| Formula | Symmetry | Functional | E_form [eV atom⁻¹] | experiment |
|---|---|---|---|---|
| Bi1 Cl1 | C2/m | r2SCAN+D4 | -0.8 | Bi1 Cl1 (phase not stated): formation enthalpy -31.2 kcal/mol (single crystal, 298 K) |
| Li1 Se1 Tl1 | P4/nmm | r2SCAN+rVV10 | -0.9 | - |
| Br11 Ge4 Li3 | P-1 | r2SCAN+D4 | -0.9 | - |
| Cl3 I3 Sb2 | R3 | r2SCAN+D4 | -0.7 | - |
| NbPd | P4/mmm | DFT-r2SCAN | -0.3 | - |
| Ca2Pt2Al | C2/c | DFT-r2SCAN | -1.1 | - |
| H1 Sc1 | F-43m | r2SCAN+rVV10 | -0.5 | - |
| Hf2Ga | I4/mcm | DFT-r2SCAN | -0.5 | - |